{"compound": "Rb2PtC2", "space_group": "P-3m1, no. 164", "method": "r2SCAN", "calculated energy band gap [eV]": 1.26}
{"compound": "NaZn4SnAs2", "space_group": "P-6m2, no. 187", "method": "r2SCAN", "calculated density [g/cm³]": 5.40, "energy relative to competing phases [meV per atom]": 44, "E_coh [eV per atom]": 2.23, "electronic DOS g(E_F) [per eV per atom]": 0.23}